First-principles data

Calculations on I at a vacancy trap on the Ti sublattice of tetragonal Ti2N (P4_2/mnm) (I next to 8 Ti and 2 N, host N displaced off the lattice sites) with r²SCAN (remark: not checked against measurements; the lowest interstitial has a host atom off its site, which may take a high barrier to reach; in the undisturbed crystal it would dissolve less, bind to vacancies more strongly and perhaps move faster; the small cell strains the interstitial, raising its energy) yield a ZPE-uncorrected E_bind(I_i–vacancy) with attraction taken as positive of 5.44 eV and an Eb of interstitial I to the vacancy (with ZPE, Eb > 0 for attraction) of 5.45 eV.